DFT results

Formula & Space group & Case & Method & Remark & Substitution energy [eV] \\
\hline
GaS (gallium(II) sulfide) & R-3m & substitutional Bi on the S site (Bi_S), 1/26 substitution & HSE06+D3(BJ) & doubtful: it includes the strain energy of another functional's geometry & 3.4 \\